Simulation summary

NaCa<sub>2</sub>AgBr<sub>6</sub> (R3, rhombohedral), Mg<sub>Ca</sub> center (site 1 of 2), substitution level 1/6 by PBEsol → substitution energy E<sub>sub</sub> 1.8 eV
CaAgRhH<sub>6</sub> (F-43m, cubic), Ir<sub>Rh</sub> center, substitution level 1/4 by PET-OMat-S (machine-learned potential) → substitution energy E<sub>sub</sub> -0.4 eV
Pt<sub>3</sub>Ag<sub>2</sub> (P1, triclinic), Mg<sub>Ag</sub> center (site 3 of 4), substitution level 1/12 by MACE-MPA-0 (machine-learned potential) → substitution energy E<sub>sub</sub> -2.1 eV
6H-SiC (P6<sub>3</sub>mc, hexagonal), Pd<sub>Si</sub> center (site 3 of 3), substitution level 1/24 by mBEEF (remark: doubtful: it includes the strain energy of another functional's geometry) → substitution energy E<sub>sub</sub> 5.1 eV
ordered Mg<sub>0.25</sub>Cd<sub>0.75</sub>Se<sub>0.25</sub>Te<sub>0.75</sub> (Amm2, orthorhombic), Cl<sub>Se</sub> center, substitution level 1/4 by SOGGA11 (remark: doubtful: it includes the strain energy of another functional's geometry) → substitution energy E<sub>sub</sub> 1.0 eV
Hf<sub>6</sub>Fe<sub>5</sub>Rh (C2/m, monoclinic), Zr<sub>Hf</sub> center (next to 6 Fe, 6 Hf and 2 Rh), substitution level 1/12 by r2SCAN (remark: doubtful: it includes the strain energy of another functional's geometry) → substitution energy E<sub>sub</sub> 0.3 eV
UNi<sub>4</sub>Zn (F-43m, cubic), Cu<sub>Zn</sub> center, substitution level 1/4 by MS-PBEl (remark: doubtful: it includes the strain energy of another functional's geometry) → substitution energy E<sub>sub</sub> 0.2 eV
MgB7 (Imma), Zn substituting for B (site 1 of 5), 1 in 28 by LDA+SOC → substitution energy E<sub>sub</sub> 3.7 eV
TiAl<sub>2</sub> (Cmmm, orthorhombic), Ru<sub>Al</sub> center (site 1 of 3), substitution level 1/24 by HSE06 (remark: doubtful: it includes the strain energy of another functional's geometry) → substitution energy E<sub>sub</sub> -0.4 eV
A15 V3Pt (Pm-3n), Cd substituting for Pt, 1 in 8 by r2SCAN → substitution energy E<sub>sub</sub> 3.1 eV
VS (P-6m2, hexagonal), In<sub>V</sub> center, substitution level 1/18 by r²SCAN+D3(BJ)-ATM+SOC → substitution energy E<sub>sub</sub> 4.3 eV
Y<sub>4</sub>Ag (I4/m, tetragonal), Au<sub>Ag</sub> center, substitution level 1/5 by r2SCAN → substitution energy E<sub>sub</sub> -1.2 eV